Calculated properties

When the Ag_Ni defect (site 2 of 4) in Pd3Ni7 (P-6m2) (14.3% Ag) is calculated with PBEsol+DMFT, the largest local d moment surviving at long times in the paramagnet is 0.536 μB and the maximum short-time (τ = 0) d-shell moment is 1.052 μB.

We ran PBEsol+DMFT on Co3Ag2Cu2 (R3m) and found that its largest local d moment surviving at long times in the paramagnet is 1.219 μB, its maximum short-time (τ = 0) d-shell moment is 1.732 μB and its quasiparticle mass enhancement is 3.097.

We ran PBEsol+DMFT on the Pd_Te defect (site 5 of 5) in Ga7Te10 (R32) (1 in 20) and found that its largest local d moment surviving at long times in the paramagnet is 0.000 μB and its maximum short-time (τ = 0) d-shell moment is 0.593 μB.

We ran PBEsol+DMFT on Sb substituting for Ni (site 2 of 2) in NiWO4 (C2/m) (1 in 4) and found that its largest local d moment surviving at long times in the paramagnet is 1.889 μB and its maximum short-time (τ = 0) d-shell moment is 1.928 μB.

We ran PBEsol+DMFT on Ca2Ni3P4 (P-4m2) and found that its largest local d moment surviving at long times in the paramagnet is 0.070 μB and its maximum short-time (τ = 0) d-shell moment is 0.984 μB.

We ran PBEsol+DMFT on Mn2VB4 (P1) and found that its largest local d moment surviving at long times in the paramagnet is 1.582 μB and its maximum short-time (τ = 0) d-shell moment is 2.390 μB.

We ran PBEsol+DMFT on the RuRhCoAl(11-20) surface (P3m1) (4.1 Å film) and found that its largest local d moment surviving at long times in the paramagnet is 1.630 μB, its maximum short-time (τ = 0) d-shell moment is 1.931 μB and its quasiparticle mass enhancement is 3.230.

When GdFe2B2 (I4/mmm) is calculated with PBEsol+DMFT, the largest local d moment surviving at long times in the paramagnet is 0.444 μB and the maximum short-time (τ = 0) d-shell moment is 1.742 μB.

We ran PBEsol+DMFT on Ti3NbCo8Al4 (Pm-3m) and found that its largest local d moment surviving at long times in the paramagnet is 0.406 μB, its maximum short-time (τ = 0) d-shell moment is 1.702 μB and its quasiparticle mass enhancement is 1.748.

When the (001) surface of CrCo (Pmma) (4.3 Å film) is calculated with PBEsol+DMFT, the largest local d moment surviving at long times in the paramagnet is 1.740 μB, the maximum short-time (τ = 0) d-shell moment is 2.685 μB and the quasiparticle mass enhancement is 2.835.

When TiNbFe4 (P-3m1) is calculated with PBEsol+DMFT, the largest local d moment surviving at long times in the paramagnet is 0.485 μB, the maximum short-time (τ = 0) d-shell moment is 1.850 μB and the quasiparticle mass enhancement is 1.571.

When Cr substituting for Ge in chalcopyrite CdGeAs2 (I-42d) (25% Cr) is calculated with PBEsol+DMFT, the largest local d moment surviving at long times in the paramagnet is 2.688 μB and the maximum short-time (τ = 0) d-shell moment is 3.084 μB.

When Fe2Co3Pt5 (P4/mmm) is calculated with PBEsol+DMFT, the largest local d moment surviving at long times in the paramagnet is 2.561 μB and the maximum short-time (τ = 0) d-shell moment is 2.812 μB.

We ran PBEsol+DMFT on Ca2Rh3Ni (R-3m) and found that its largest local d moment surviving at long times in the paramagnet is 0.142 μB and its maximum short-time (τ = 0) d-shell moment is 1.137 μB.

We ran PBEsol+DMFT on Ti2CrIr (Fm-3m) and found that its largest local d moment surviving at long times in the paramagnet is 0.674 μB, its maximum short-time (τ = 0) d-shell moment is 2.066 μB and its quasiparticle mass enhancement is 1.413.

We ran PBEsol+DMFT on ScCoCuSn (F-43m) and found that its largest local d moment surviving at long times in the paramagnet is 0.461 μB and its maximum short-time (τ = 0) d-shell moment is 1.424 μB.

We ran PBEsol+DMFT on CrOF3 (P41) and found that its largest local d moment surviving at long times in the paramagnet is 1.078 μB and its maximum short-time (τ = 0) d-shell moment is 1.780 μB.

When the (100) surface of HfNb2TiO8 (Cmm2) (10.1 Å film) is calculated with PBEsol+DMFT, the largest local d moment surviving at long times in the paramagnet is 0.675 μB and the maximum short-time (τ = 0) d-shell moment is 1.476 μB.

We ran PBEsol+DMFT on V3Al (P4/mmm) and found that its largest local d moment surviving at long times in the paramagnet is 0.237 μB, its maximum short-time (τ = 0) d-shell moment is 1.932 μB and its quasiparticle mass enhancement is 1.295.

When the Lu_Y defect in cubic Laves phase YCo2 (Fd-3m) (1 in 8) is calculated with PBEsol+DMFT, the largest local d moment surviving at long times in the paramagnet is 0.412 μB and the maximum short-time (τ = 0) d-shell moment is 1.510 μB.

When Ti substituting for Ca in BaCa2Mg9 (R-3m) (25% Ti) is calculated with PBEsol+DMFT, the largest local d moment surviving at long times in the paramagnet is 1.670 μB and the maximum short-time (τ = 0) d-shell moment is 2.155 μB.

We ran PBEsol+DMFT on MnGa (R-3m) and found that its largest local d moment surviving at long times in the paramagnet is 1.964 μB and its maximum short-time (τ = 0) d-shell moment is 2.664 μB.

When Mg4Co (C2/c) is calculated with PBEsol+DMFT, the largest local d moment surviving at long times in the paramagnet is 0.575 μB and the maximum short-time (τ = 0) d-shell moment is 1.365 μB.

We ran PBEsol+DMFT on a two-dimensional (2D) nanosheet of WMo2S6 (Cm) (1 layer) and found that its largest local d moment surviving at long times in the paramagnet is 0.000 μB and its maximum short-time (τ = 0) d-shell moment is 1.722 μB.